DFT results

compound & system & functional & remark & r(Br_ads–Co_surf) [Å] & height relative to the topmost heavy atom of the surface before adsorption [Å] \\
\hline
pristine Co(0001) & Br atom (bonded to 3 Co of the surface) of reacted HBr (split into Br (on Co) and H (on Co)), adsorbed at an areal density of 1.19/nm² & r2SCAN+rVV10 & other products may be lower & 2.47 & 2.0 \\